According to Boltzmann equation in PET-MAD, on a structure that the potential relaxed and DFT didn't, BeAl₂As₂Te in P3m1 (temperature: 300) has a mean lattice thermal conductivity κ_L at 300 K (BTE, machine learning potential) of 47.65 W/mK, a lattice contribution to the thermal conductivity at 300 K, maximum over all directions (Boltzmann transport, machine-learnt potential) of 51.57 W/mK, a lattice thermal conductivity along the least conductive direction at 300 K (BTE, machine-learned potential) of 39.81 W/mK, a max/min LTC anisotropy at 300 K (MLIP-BTE) of 1.30, a mean phonon thermal conductivity κ_ph at 300 K for isotopically pure material (Boltzmann transport, machine-learned force field) of 52.49 W/mK and a MLIP-predicted mean relative line width of the phonon modes at 300 K from the Peierls-Boltzmann equation of 0.36 %. At the DFT (r2SCAN) level, La₃Sc₂Al₃O₁₂ in Ia-3d (temperature: 300) shows a r2SCAN Boltzmann-transport lattice thermal conductivity κ_l along the best-conducting direction at 300 K of 6.98 W/mK, an average lattice thermal conductivity κ_L at 300 K without isotope scattering (Boltzmann transport equation, r2SCAN) of 7.14 W/mK, a 4-phonon to total scattering rate ratio for heat-carrying modes (phonon BTE, r2SCAN, 300 K) of 3.4 %, a Λ_50 at 300 K (phonon BTE, r2SCAN) of 215.3 nm, a lattice thermal conductivity κ_a at 300 K from r2SCAN BTE calculations of 6.98 W/mK and a component of the lattice thermal conductivity tensor along b at 300 K (DFT-r2SCAN, BTE) of 6.98 W/mK. At the r2SCAN+rVV10 level, Cd₂Ga₄GeAs₄Se₄ in I-4m2 shows a total magnetic moment per atom of 0.00 Bohr magnetons per atom. According to DFT (r2SCAN), In₃S₄(130) in Cmmm has a specific surface energy of 0.25 J/m2.